At the HSE06 level, the Hf-F pair (Hf_In–F_i) in bixbyite In2O3 (remark: Hf_In–F_i can rearrange into a lower defect) shows a charge-state transition level (0/+1) referenced to the VBM of 0.71 eV and a charge-state transition level (0/+1) under the CBM of 1.89 eV.

According to r²SCAN with HSE06 band edges, a missing O atom in B6O [R-3m] (growth conditions giving the lowest defect formation energy) has an energy of formation for net charge 0 with the electron chemical potential at the VBM of 0.74 eV and an energy of formation for net charge -1 with the electron chemical potential at the VBM of 4.07 eV.

At the r²SCAN+rVV10 level, the (0001) surface of Bi8Te3 [R-3m] (ending in Te over Bi) shows a work function φ of 4.5 eV.

According to r²SCAN, a (01-1)-oriented surface of GeV2O6 [P-1] (outermost layer half a plane of O, subsurface VO) has a local moment on the vanadium atoms nearest the surface of 0.73 μB.